First-principles data

compound	system	functional	remark	O 1s binding energy shift without final-state effects, relative to the O average in the defect-free film [eV]	initial-state chemical shift of the O 1s XPS binding energy from the same atom's defect-free value [eV]
low-density amorphous InGaZnO4 (5.24 g/cm³)	O atom (of a hydroxyl; neighbours Zn at 2.12 Å (which has 4 O), In at 2.29 Å (5 O), In at 2.60 Å (6 O); H at 0.986 Å; 0.99 Å from the defect) at interstitial H (charge +1; as a hydroxyl; nearest metals Zn at 2.6 Å, Zn at 2.6 Å, In at 2.8 Å, In at 2.9 Å and Ga at 3.2 Å)	r2SCAN	not checked against measurements; a learned potential made the glass; without the cell's charged background, about 0.2 eV higher per unit of positive charge; with the core hole its sign may differ	0.29	0.60